Relaxed structures from a DFT study of the gas-phase ligand exchange BBr(CH3)2 + Al(CH3)3 → B(CH3)3 + Al(CH3)2Br

They can include metastable forms and fragments. Learned potentials proposed many of the starting structures.

The reactants' complex (1 Al, 1 B, 1 Br, 5 C and 15 H atoms, singlet), relaxed in ωB97X-D3(BJ):
23
pbc="F F F"
C -0.433 -1.7 1.732
H -0.441 -2.092 0.707
H -1.459 -1.645 2.126
H 0.108 -2.439 2.355
B 0.333 -0.36 1.899
C 0.095 0.734 2.977
H -0.417 1.575 2.475
H -0.554 0.393 3.797
H 1.031 1.145 3.386
Br 1.831 -0.032 0.654
Al 0.152 0.288 -1.488
C -0.053 -1.576 -2.079
H 0.871 -2.162 -1.936
H -0.874 -2.119 -1.58
H -0.271 -1.599 -3.162
C 1.39 1.45 -2.471
H 1.649 2.364 -1.91
H 0.939 1.776 -3.426
H 2.332 0.936 -2.726
C -1.315 1.127 -0.47
H -2.12 1.409 -1.174
H -1.789 0.47 0.28
H -1.004 2.057 0.036
